First-principles data

r²SCAN+rVV10 shifted to the HSE06 gap run on C22H28N2O2S2 (space group C2) finished: principal refractive index at 589 nm (29° from a) = 1.65, real part of the refractive index for E ∥ b at 589 nm = 1.74, refractive index n for 589 nm light polarised at 30° to the c axis = 1.84
r2SCAN meta-GGA run on CrMn6SnN2 (space group P4/mmm) finished: bulk modulus = 105 GPa
r2SCAN meta-GGA run on ordered CuSb0.5As0.5 (space group Amm2) finished: per-atom electron population of the occupied As(4s) states = 1.8, occupied As 4s band centre relative to EF = -10.96 eV, per-atom electron population of the occupied As(4p) states = 3.7, occupied As 4p band centre relative to EF = -3.58 eV
r²SCAN+rVV10 run on Y6PdBr10 (yttrium palladium bromide) (space group P-1) finished: per-atom electron population of the occupied Y(4d) states = 1.8, centroid of the occupied Y 4d PDOS (E_VBM = 0) = -3.10 eV, per-atom electron population of the occupied Pd(4d) states = 8.9, centroid of the occupied Pd 4d PDOS (E_VBM = 0) = -4.02 eV, per-atom electron population of the occupied Br(4p) states = 5.4, centroid of the occupied Br 4p PDOS (E_VBM = 0) = -5.28 eV
HSE06 hybrid DFT run on K2LaHoS4 (potassium lanthanum holmium sulfide) (space group P2/m) (remark: 4f levels left out) finished: calculated Eg = 3.29 eV
r²SCAN+rVV10 run on Pm3TmS6 (promethium thulium sulfide) (space group R-3) finished: CBM effective mass = 1.70 mₑ
r2SCAN meta-GGA run on intermetallic Sc2PtAl (space group Pmm2) finished: ε2^inter(0.5 eV) = 32, ε2^inter(0.75 eV) = 45, ε2^inter(1 eV) = 20, ε2^inter(1.25 eV) = 19, ε2^inter(1.5 eV) = 19, ε2^inter(2 eV) = 17
r²SCAN+rVV10 run on Ba2SnSe2S2 (space group P21/m) finished: Bader volume averaged over Ba sites = 27.3 Å3, Bader volume averaged over Sn sites = 18.4 Å3, Bader volume averaged over Se sites = 39.7 Å3, Bader volume averaged over S sites = 31.1 Å3
r2SCAN meta-GGA run on intermetallic La2PtSn2 (space group C2/m) finished: elastic constant C11 = 120 GPa, elastic constant C12 = 52.3 GPa, elastic constant C13 = 39.4 GPa, elastic constant C22 = 123 GPa, elastic constant C23 = 59.9 GPa, elastic constant C33 = 124 GPa
r²SCAN shifted to the HSE06 gap run on Li3Y3VS8 (lithium yttrium vanadium sulfide) (space group R-3m) finished: calculated onset–gap separation (E_onset − E_gap) = 0.05 eV, lowest photon energy with direct absorption coefficient α_dir ≥ 10 μm⁻¹ = 2.36 eV, 589 nm absorption coefficient due to k-conserving transitions = 8.5 per μm, ideal solar cell efficiency for a 0.5 μm thick absorber with direct absorption only = 28.1 %
r2SCAN meta-GGA run on BiAlIrO6 (bismuth aluminum iridium oxide) (space group P-31c) finished: Bader volume averaged over Bi sites = 17.2 Å3, Bader volume averaged over Al sites = 3.2 Å3, Bader volume averaged over Ir sites = 10.7 Å3, Bader volume averaged over O sites = 13.0 Å3
r2SCAN meta-GGA run on intermetallic Mg11Ir4In9 (space group Cmmm) finished: Bader volume averaged over Mg sites = 6.6 Å3, Bader volume averaged over Ir sites = 30.9 Å3, Bader volume averaged over In sites = 31.2 Å3
r²SCAN+rVV10 run on Ba3InSb3 (barium indium antimonide) (space group Pnma) finished: Bader volume averaged over Ba sites = 30.7 Å3, Bader volume averaged over In sites = 27.1 Å3, Bader volume averaged over Sb sites = 51.3 Å3
r2SCAN meta-GGA run on Ca2TiSnSi2O10 (space group P-1) finished: avg. Bader charge (Ca) = 1.64 e, avg. Bader charge (Ti) = 2.40 e, avg. Bader charge (Sn) = 2.66 e, avg. Bader charge (Si) = 3.31 e, avg. Bader charge (O) = -1.50 e
r2SCAN meta-GGA run on Ca3Al2Si2 (space group Immm) finished: nearest-neighbour Al–Si distance = 2.47 Å, nearest-neighbour Ca–Si distance = 3.14 Å, nearest-neighbour Ca–Al distance = 3.15 Å
r2SCAN meta-GGA run on Ag2ZnF5 (silver zinc fluoride) (space group Cmcm) finished: asymptotic Curie temperature = 122 K